First-principles data

| compound | case | functional | remark | Co–O distance between the reacting atoms in the transition state [angstrom] | Co–C distance between the reacting atoms in the transition state [angstrom] |
|---|---|---|---|---|---|
| amorphous SiO₂ with 4.1 OH per 100 Å² of surface | reaction [C2H3O2]* + CoCp(CO)2 → [C2H3O2]Co(C5H5)(CO)* + CO (CoCp(CO)2 = dicarbonyl(cyclopentadienyl)cobalt) at a full inhibitor layer of acetic acid (bound by AcOH + OH* → C2H3O2* + H2O; 3.4 per nm²), less one molecule per cell,, 1.45 nm² cell | r²SCAN+rVV10 | an unconfirmed saddle; one patch of a glass that a learned potential made; the slab has a lower form | 2.04 | 2.42 |